First-principles data

compound & symmetry & case & method & calculated electronic band gap [eV] & experiment \\
\hline
HgGaSe2 & I4/mcm & at 6 GPa & GAM & 0.00 & - \\
ZrSi5C6 & P-4m2 & - & DFT (PBEsol) & 0.48 & - \\
GaBiV2O8 & P-1 & - & HSE06 hybrid DFT & 3.08 & - \\
ZrAu4 & I4/m & -1% biaxial strain in the (001) plane & HSE06 hybrid DFT & 0.00 & - \\
SbAlPAs & R3m & - & rev-vdW-DF2 & 0.00 & - \\
Ca2Al2O5 & Immm & on the lattice of Sr2Al2O5 & r2SCAN meta-GGA & 2.70 & - \\
Ca2Ni2Cu & Immm & - & AM05 & 0.00 & - \\
Rb3K2LiBi2 & R-3m & - & HSE06 hybrid DFT & 0.59 & - \\
C7H7BrN2S & P-1 & at 1 GPa & HSE06+D3 & 4.32 & - \\
Ba2InBi5 & I4mm & -1.2% uniaxial strain along [110] & HSE06 hybrid DFT & 0.00 & - \\
MgZnS2 & P3m1 & - & DFT (PBEsol) & 2.39 & - \\
PbMg5Se4Te2 & P3m1 & - & HSE06 hybrid DFT & 2.00 & - \\
V5W3Pd4 & I4mm & I4mm order with 33% unlike pairs & HSE06 hybrid DFT & 0.00 & - \\
ZnHg3P8 & C2/m & -0.75% biaxial strain in the (100) plane & HSE06+D3(BJ) & 0.00 & - \\
SiGe & P-6m2 & -1.5% biaxial strain in the (10-10) plane & evGW0@r2SCAN & 0.82 & Si0.5Ge0.5 (alloy, amorphous): optical gap 1.43 eV (film, hydrogenated a-Si,Ge:H, about 50 at.% Ge, magnetron sputtered, Tauc plot) \\
KMnBiCl6 & P312 & - & r2SCAN0 & 5.69 & - \\
PtCoNi4 & Pmmm & on the lattice of MnCoNi4 & SCAN+rVV10 & 0.00 & - \\
Ca4Mg2As2BiSb & Cm & -0.5% uniaxial strain along [001] & HSE06 hybrid DFT & 1.56 & - \\
Pd3Ni2AgIn2 & R3m & - & HSE06 hybrid DFT & 0.00 & - \\
ZnMn2TiO6 & R3 & +0.75% biaxial strain in the (0001) plane & DFT (PBEsol) & 0.51 & - \\
Sn2HgSeTe2 & I4/mmm & - & HSE06 hybrid DFT & 0.00 & - \\
ZrIrCo4 & F-43m & +0.5% uniaxial strain along [001] & HSE06 hybrid DFT & 0.00 & - \\
BaFe3O4 & Cmmm & - & r2SCAN meta-GGA & 0.00 & - \\
Rh4Ni3 & Cm & - & v2-sregTM & 0.00 & - \\